Calculated properties

Within GGA-PBEsol, B2 CoSi (-2.25% (001) biaxial strain) is found to have a lowest optical phonon frequency at Γ (imaginary shown as negative) of 265.9 1/cm.

CuHg2GaSe4 (I-4) (strained +1.5% in shear between [110] and [001]) was studied in GGA-PBEsol, where its lowest optical phonon frequency at Γ (imaginary shown as negative) equals 29.63 1/cm.

Within MACE-MPA-0 (machine-learned potential), VPdGa (P-62m) is found to have a lowest optical phonon frequency at Γ (imaginary shown as negative) of 51.23 1/cm.

Be2CdZnSe2S2 (C2) was studied in PET-MAD-S 1.6 (machine-learned potential), where its lowest optical phonon frequency at Γ (imaginary shown as negative) equals 93.27 1/cm.

Ga2AlN2As (P3m1) (cell parameters taken from Ga2AlN2P) was studied in HSE06 hybrid DFT, where its lowest optical phonon frequency at Γ (imaginary shown as negative) equals 66.00 1/cm.

Within HSE06 hybrid DFT, Ta4ZnC2P (P-6m2) is found to have a lowest optical phonon frequency at Γ (imaginary shown as negative) of 77.56 1/cm.

Within GGA-PBEsol, GaAl2P2As (I-4m2) is found to have a lowest optical phonon frequency at Γ (imaginary shown as negative) of 92.12 1/cm, an average high-frequency dielectric constant of 9.524 and a long-wavelength refractive index n_∞ averaged over polarisation directions of 3.086.

β-InSe (P63/mmc) was studied in PET-OMAD-S+D3(BJ) (machine-learned potential), where its lowest optical phonon frequency at Γ (imaginary shown as negative) equals 13.50 1/cm.

Within GGA-PBEsol, Ag2AsGaO4 (P-3m1) is found to have a lowest optical phonon frequency at Γ (imaginary shown as negative) of -94.37 1/cm.

ordered W0.75Mo0.25Se2 (P-6m2) (+2.4% (0001) biaxial strain) was studied in r2SCAN+rVV10, where its lowest optical phonon frequency at Γ (imaginary shown as negative) equals 14.89 1/cm.

Ga5AlP4As2 (P3m1) (+2% uniaxial strain along [11-20]) was studied in GFN1-xTB (tight binding), where its lowest optical phonon frequency at Γ (imaginary shown as negative) equals 33.15 1/cm.

Ba2IrZnN (P4/mmm) (-2% [110] uniaxial strain) was studied in HISS, where its lowest optical phonon frequency at Γ (imaginary shown as negative) equals 24.42 1/cm.

NbPtCu2 (P4/mmm) was studied in r2SCAN meta-GGA, where its lowest optical phonon frequency at Γ (imaginary shown as negative) equals 76.97 1/cm.

Within r2SCAN meta-GGA, In6As5N (P31m) (+1% biaxial strain in the (10-10) plane, other dimensions held) is found to have a lowest optical phonon frequency at Γ (imaginary shown as negative) of 47.74 1/cm.

Within PET-OMAD-S (machine-learned potential), MgHgZnSe3 (Cm) is found to have a lowest optical phonon frequency at Γ (imaginary shown as negative) of 31.21 1/cm, an orientation-averaged phonon thermal conductivity at 300 K of 1.454 W m-1 K-1 and an average κ_L at 300 K (isotopically pure) of 1.467 W m-1 K-1.

Within PET-OMat-S+D3(BJ) (machine-learned potential), HP1-SiS2 is found to have a lowest optical phonon frequency at Γ (imaginary shown as negative) of 79.10 1/cm.